When interstitial H in rutile SnO2 in P42/mnm (charge +1) is calculated with HSE06, the nearest-neighbor H–Sn distance is 2.42 Å, the k_stretch(H–Sn) for the nearest Sn is 2.6 eV/Å², the H–O distance (5th to 6th nearest O atoms) is 2.49 Å, the bond-stretching force constant k between H and its 5th through 6th closest O atoms is -0.5 eV/Å², the H–Sn distance (2nd to 3rd nearest Sn atoms) is 2.58 Å and the H–Sn stretching force constant for the 2nd to 3rd nearest Sn atoms is 1.9 eV/Å².